{"compound": "LiBaSr2Sc2GaAs2O5", "space_group": "Cmme, no. 67", "method": "DFT-r2SCAN", "atomic volume [A^3/atom]": 16.8}
{"compound": "CoZnPF", "space_group": "Cmc21, no. 36", "method": "r2SCAN+rVV10", "atomic volume [A^3/atom]": 12.1}
{"compound": "erbium iron germanide ErFe4Ge2", "space_group": "P42/mnm, no. 136", "system": "spin-unpolarized", "method": "DFT-r2SCAN", "atomic volume [A^3/atom]": 13.5}
{"compound": "Ga2RuO5(O2)", "space_group": "P1, no. 1", "method": "r2SCAN+rVV10", "atomic volume [A^3/atom]": 11.6}
{"compound": "molybdenum silver carbide Mo6AgC", "space_group": "R-3, no. 148", "method": "DFT-r2SCAN", "atomic volume [A^3/atom]": 14.7}
{"compound": "indium gallium aluminum oxide InGa2AlO6", "space_group": "C2, no. 5", "method": "DFT-r2SCAN", "atomic volume [A^3/atom]": 11.1}
{"compound": "bismuth scandium selenide BiSc2Se5", "space_group": "C2/m, no. 12", "method": "r2SCAN+rVV10", "atomic volume [A^3/atom]": 26.0}
{"compound": "NbFe6Ga3Al2 intermetallic", "space_group": "P2/m, no. 10", "method": "DFT-r2SCAN", "atomic volume [A^3/atom]": 13.2}
{"compound": "Cu2MoO6", "space_group": "Pbcn", "method": "DFT-r2SCAN", "atomic volume [A^3/atom]": 10.1}
{"compound": "CrMo4O15", "space_group": "Cm", "method": "r2SCAN+rVV10", "atomic volume [A^3/atom]": 13.1}
{"compound": "nickel scandium selenide NiScSe", "space_group": "P-1, no. 2", "method": "r2SCAN+rVV10", "atomic volume [A^3/atom]": 18.1}
{"compound": "MgAlPO", "space_group": "Cmc21, no. 36", "method": "r2SCAN+rVV10", "atomic volume [A^3/atom]": 15.0}